Computed values

formula & space group & method & result & measured \\
\hline
hexagonal Rh6MgAs4 & P-6m2 & r2SCAN meta-GGA & crystallographic density D_x 9.38 g/cc; formation energy with respect to competing phases 26 meV atom⁻¹; E_coh per atom 4.73 eV atom⁻¹; density of states at the Fermi energy 0.45 per eV per atom & - \\
Li3AlP2 & Ibam & r2SCAN meta-GGA & crystallographic density D_x 1.84 g/cc; formation energy with respect to competing phases -79 meV atom⁻¹; E_coh per atom 3.38 eV atom⁻¹ & Li3AlP2 (orthorhombic): density = 1.9 g/cm³ \\
orthorhombic Ru9Hf & Pmma & r2SCAN meta-GGA & crystallographic density D_x 12.72 g/cc; formation energy with respect to competing phases 112 meV atom⁻¹; E_coh per atom 6.36 eV atom⁻¹; density of states at the Fermi energy 0.84 per eV per atom & - \\
Cs2PbTeO6 & Fm-3m & r2SCAN+rVV10 & crystallographic density D_x 7.57 g/cc; formation energy with respect to competing phases 173 meV atom⁻¹; E_coh per atom 3.67 eV atom⁻¹; density of states at the Fermi energy 0.55 per eV per atom & - \\